Computed values

compound, space group, case, theory, result
MnFe2Co3, P4/mmm, -, GGA-PBE, electronic density of states near the Fermi level (within about 0.2 eV) 1.364 states/eV per atom; spin polarization near the Fermi level -20.79 %; maximum spin magnetic moment on a single atom 2.389 μB
GaMn, "P4/mmm, No. 123", at the lattice parameters of TiGa, optB88-vdW, electronic density of states near the Fermi level (within about 0.2 eV) 0.634 states/eV per atom; mean magnitude of the group velocity on the Fermi surface 4.207 10⁵ m/s; spin polarization near the Fermi level -31.50 %; maximum spin magnetic moment on a single atom 2.974 μB
NiAs-type MoN, -, -, revPBE, electronic density of states near the Fermi level (within about 0.2 eV) 0.467 states/eV per atom; mean magnitude of the group velocity on the Fermi surface 6.951 10⁵ m/s
MgCuS₂, "P4̄m2, No. 115", -, r²SCAN, electronic density of states near the Fermi level (within about 0.2 eV) 0.799 states/eV per atom; mean magnitude of the group velocity on the Fermi surface 2.550 10⁵ m/s